Calculated properties

As-doped wurtzite AlN (2.08% anion substitution), stress-free, Al48N47As cell, lowest unconstrained path found for polarization reversal in 48 formula units | HSE06 on r2SCAN+rVV10 geometries | calculated band-gap energy (at the transition state) 4.06 eV
wurtzite AlN with Ca on 16.7% of the cation sites and Si on 16.7% of the cation sites, (0001) film at -2% biaxial strain, one quasi-random Al32Ca8Si8N48 cell, lowest unconstrained path found for polarization reversal in 48 formula units | HSE06 on r2SCAN+rVV10 geometries | calculated band-gap energy (at the transition state) 3.54 eV
polar Pca2₁ ZrO2 containing Mg on 6.25% of cation sites together with compensating O-site vacancies on 3.12% of O sites, (111) film at 0% biaxial strain, one quasi-random Zr30Mg2O62 cell, uniform polarization reversal through the tetragonal structure | HSE06 on r2SCAN+rVV10 geometries (remark: the tetragonal structure is distorted) | calculated band-gap energy (at the transition state) 5.49 eV
(Mg, Nb) co-doped monoclinic ZrO2 (P21/c) with 3.12% Mg and 6.25% Nb on the cation sites, stress-free, one quasi-random Zr29Nb2MgO64 cell | HSE06 on r2SCAN+rVV10 geometries (remark: not checked against measurements) | calculated band-gap energy (counting any defect levels) 4.57 eV
Li-Ti codoped zincblende GaN with 12.5% and 25% of the cations replaced, respectively, stress-free, one quasi-random Ga30Ti12Li6N48 cell | PBEsol (remark: the same calculation in HSE06 missed its lab check) | calculated band-gap energy (counting any defect levels) 0.63 eV
polar orthorhombic (space group No. 29) HfO2 with Mg on 3.12% of cation sites, compensating V_O on 1.56% and uncompensated V_O on 1.56% of O sites, stress-free, one quasi-random Hf31MgO62 cell, lowest unconstrained path found for polarization reversal in 32 formula units | HSE06 on r2SCAN+rVV10 geometries | calculated band-gap energy (at the transition state) 2.79 eV
Gd-doped, O-deficient tetragonal Hf0.75Zr0.25O2 (P42/nmc) with Gd on 12.5% of cation sites and compensating vacancies on 3.12% of O sites, stress-free, one quasi-random Hf21Zr7Gd4O62 cell | PBEsol (remark: not checked against measurements; nearer to cubic than to tetragonal; 4f levels left out) | calculated band-gap energy (counting any defect levels) 4.08 eV
layered hexagonal (held flat) AlN with Mg on 25% of the cation sites and Hf on 25% of the cation sites, with the dopants filling adjacent basal planes in turn, stress-free, Al24Mg12Hf12N48 cell | r2SCAN (remark: the same calculation in HSE06 missed its lab check) | calculated band-gap energy (counting any defect levels) 2.47 eV
monoclinic (P21/c) Hf0.25Zr0.75O2 with Ca on 6.25% of the cation sites and compensating vacancies on 3.12% of the O sites, stress-free, one quasi-random Zr23Hf7Ca2O62 cell | HSE06 on r2SCAN+rVV10 geometries (remark: not checked against measurements) | calculated band-gap energy (counting any defect levels) 5.20 eV
Zn-Ge codoped zincblende GaN with 4.17% and 4.17% of the cations replaced, respectively, stress-free, one quasi-random Ga44Zn2Ge2N48 cell | HSE06 on r2SCAN+rVV10 geometries (remark: this method missed its lab check) | calculated band-gap energy (counting any defect levels) 2.48 eV
wurtzite GaN with Ca on 16.7% of the cation sites and Ti on 16.7% of the cation sites, (0001) film at 0% biaxial strain, one quasi-random Ga32Ca8Ti8N48 cell, uniform polarization reversal through the layered hexagonal structure | HSE06 on r2SCAN+rVV10 geometries | calculated band-gap energy (at the transition state) 2.29 eV
SrHfO3 (perovskite, 8 f.u. cell, 1 C in place of Hf), stress-free, space group P1 | HSE06 on r2SCAN+rVV10 geometries (remark: not checked against measurements) | calculated band-gap energy 5.93 eV